Calculated properties

Task: estimate the r2SCAN result for Sn2Si5C5 in Cm.
Answer: DOS near EF (about ±0.4 eV) 0.175 states/eV per atom

Q: What does r2SCAN give for a P-on-N substitution (site 1 of 3) in orthorhombic Ti8CN7 in Cmmm, no. 65 (with 14.3% phosphorus)?
A: The DOS near EF (about ±0.4 eV) is 0.412 states/eV per atom.